Computed values

According to DFT-r2SCAN, tetragonal TiNi4P2 [P42/mnm] has a log moment slope with log volume of 7.19 and a hydrostatic bulk modulus of 207 GPa. At the DFT-r2SCAN level, MnPd6Sb2 [C2/m] shows a log moment slope with log volume of 0.24 and a hydrostatic bulk modulus of 136 GPa. According to DFT-r2SCAN, cubic Ca2Rh2O7 [Fd-3m] has a log moment slope with log volume of 0.03 and a hydrostatic bulk modulus of 162 GPa. According to DFT-r2SCAN, tetragonal Sc2ZrP2 [P4/mbm] has a log moment slope with log volume of 3.44 and a hydrostatic bulk modulus of 108 GPa.